Crystal & Case & Theory & Remark & ΔE relative to wurtzite [meV per formula unit] \\
\hline
cubic zinc-blende GaN with 4.17% of the cations substituted by Zn and 2.08% by Nb & stress-free, one quasi-random Ga45Zn2NbN48 cell & HSE06 on r²SCAN+rVV10 geometries & not checked against measurements & 28.7 \\
cubic zinc-blende AlN with 4.17% of the cations substituted by Be and 4.17% by Hf & stress-free, one quasi-random Al44Be2Hf2N48 cell & r²SCAN+rVV10 & not checked against measurements & 62.0 \\
zinc blende Al0.83Sc0.17N with La on 8.33% of the cation sites & stress-free, one quasi-random Al36Sc8La4N48 cell & PBEsol & not checked against measurements & 66.4 \\
rocksalt-structured AlN with 4.17% of its cation sites taken by Ca and 4.17% by Hf & stress-free, one quasi-random Al44Ca2Hf2N48 cell & HSE06 on r²SCAN+rVV10 geometries & the same calculation in r2SCAN+rVV10 missed its lab check & 289.0 \\
h-BN-like bulk GaN (layers kept flat) with 16.7 cat.% Sc filling consecutive basal planes one at a time & stress-free, Ga40Sc8N48 cell & LDA & not checked against measurements & 350.7 \\
Ca-Hf co-doped h-BN-like AlN (12.5% Ca, 12.5% Hf of cation sites), constrained to be planar & stress-free, one quasi-random Al36Ca6Hf6N48 cell & r²SCAN+rVV10 & not checked against measurements & 164.3 \\
rock salt GaN with Sc on 16.7% of the cation sites & stress-free, one quasi-random Ga40Sc8N48 cell & LDA & the same calculation in r2SCAN+rVV10 missed its lab check & 575.3 \\
cubic zinc-blende AlN with 4.17% of the cations substituted by Mg and 4.17% by Si & stress-free, one quasi-random Al44Mg2Si2N48 cell & PBEsol & not checked against measurements & 52.0 \\
layered hexagonal (held flat) Al0.67Sc0.33N with Lu on 12.5% of the cation sites & stress-free, one quasi-random Al26Sc16Lu6N48 cell & LDA & not checked against measurements & 32.7 \\
layered hexagonal (held flat) ZnO with Mg on 33.3% of the cation sites & stress-free, one quasi-random Zn32Mg16O48 cell & PBEsol & not checked against measurements & 55.3 \\
zb-AlN:B with B on 25% of cation sites & stress-free, one quasi-random Al36B12N48 cell & LDA & not checked against measurements & 64.4 \\
zinc blende ZnO with Mg on 75% of the cation sites & stress-free, one quasi-random Mg36Zn12O48 cell & PBEsol & not checked against measurements & 48.4 \\
zb-Al$_{0.67}$Sc$_{0.33}$N with 2.08% of the cation sites and 2.08% of the N sites left vacant for charge compensation & stress-free, one quasi-random Al31Sc16N47 cell & HSE06 on r²SCAN+rVV10 geometries & not checked against measurements & 139.4 \\
zinc blende ZnO with Li on 8.33% of the cation sites and Ga on 8.33% of the cation sites & stress-free, one quasi-random Zn40Li4Ga4O48 cell & HSE06 on r²SCAN+rVV10 geometries & not checked against measurements & 5.0 \\
layered hexagonal (held flat) Al0.67Sc0.33N with Ca on 2.08% of the cation sites and Hf on 2.08% of the cation sites & stress-free, one quasi-random Al30Sc16HfCaN48 cell & LDA & not checked against measurements & 27.2 \\
cubic (B1) AlN with 2.08% cation-site Zn and 2.08% anion-site O substitution & stress-free, one quasi-random Al47ZnN47O cell & r2SCAN & the same calculation in r2SCAN+rVV10 missed its lab check & 351.5 \\
rock salt ZnO with Ca on 25% of the cation sites & stress-free, one quasi-random Zn36Ca12O48 cell & r2SCAN & the same calculation in r2SCAN+rVV10 missed its lab check & 94.4 \\
cubic zinc-blende GaN with 25% of the cations substituted by Mg and 25% by Hf & stress-free, one quasi-random Ga24Mg12Hf12N48 cell & HSE06 on r²SCAN+rVV10 geometries & not checked against measurements & 63.1 \\
rs-AlN with 50 cation% Sc & stress-free, one quasi-random Al24Sc24N48 cell & HSE06 on r²SCAN+rVV10 geometries & the same calculation in r2SCAN+rVV10 missed its lab check & -82.9 \\
Al$_{0.75}$Sc$_{0.25}$N:Hf with compensating cation vacancies, layered hexagonal with the layers fixed flat, cation-site fractions 12.5% Hf and 4.17% vacant & stress-free, one quasi-random Al28Sc12Hf6N48 cell & r2SCAN & not checked against measurements & 68.2 \\
Al-substituted Ga$_{0.75}$Sc$_{0.25}$N in the layered hexagonal phase, kept flat, with Al at 8.33% cation-site occupancy & stress-free, one quasi-random Ga32Sc12Al4N48 cell & LDA & not checked against measurements & 234.3 \\
Gd-substituted GaN in the layered hexagonal phase, kept flat, with Gd at 4.17% cation-site occupancy & stress-free, one quasi-random Ga46Gd2N48 cell & HSE06 on r²SCAN+rVV10 geometries & not checked against measurements & 459.6 \\
Mg-Ti co-doped h-BN-like Al$_{0.67}$Sc$_{0.33}$N (2.08% Mg, 2.08% Ti of cation sites), constrained to be planar & stress-free, one quasi-random Al30Sc16TiMgN48 cell & r2SCAN & not checked against measurements & 69.1 \\
layered hexagonal (held flat) Al0.67Sc0.33N with Mg on 6.25% of the cation sites and compensating vacancies on 2.08% of the N sites & stress-free, one quasi-random Al29Sc16Mg3N47 cell & LDA & not checked against measurements & 19.3 \\
Zn-Si co-doped h-BN-like AlN (8.33% Zn, 8.33% Si of cation sites), constrained to be planar & stress-free, one quasi-random Al40Zn4Si4N48 cell & LDA & not checked against measurements & 219.6 \\
co-substituted layered hexagonal AlN (no buckling allowed) with Ca at a cation fraction of 4.17% and O at an anion fraction of 4.17% & stress-free, one quasi-random Al46Ca2N46O2 cell & r²SCAN+rVV10 & not checked against measurements & 212.2 \\
zincblende Al$_{0.75}$Sc$_{0.25}$N with 8.33% of the cations replaced by Zn and 8.33% of the anions by O & stress-free, one quasi-random Al32Sc12Zn4N44O4 cell & HSE06 on r²SCAN+rVV10 geometries & not checked against measurements & 102.3 \\
Mg-alloyed layered hexagonal ZnO (buckling fixed at zero) with an overall Mg cation fraction of 25% and doped and undoped layers alternating along the c axis & stress-free, Zn36Mg12O48 cell & PBEsol & not checked against measurements & 71.6 \\
cubic zinc-blende GaN with 4.17% of the cations substituted by Zn and 4.17% by Hf & stress-free, one quasi-random Ga44Zn2Hf2N48 cell & HSE06 on r²SCAN+rVV10 geometries & not checked against measurements & 30.7 \\
rs-ZnO with 41.7 cation% Cd & stress-free, one quasi-random Zn28Cd20O48 cell & r2SCAN & the same calculation in r2SCAN+rVV10 missed its lab check & 115.2 \\
rock salt GaN with O on 6.25% of the anion sites and compensating vacancies on 2.08% of the cation sites & stress-free, Ga47N45O3 cell & LDA & the same calculation in r2SCAN+rVV10 missed its lab check & 817.1 \\
cubic zinc-blende AlN with 4.17% of the cations substituted by Mg and 4.17% by Ti & stress-free, one quasi-random Al44Mg2Ti2N48 cell & r²SCAN+rVV10 & not checked against measurements & 62.0 \\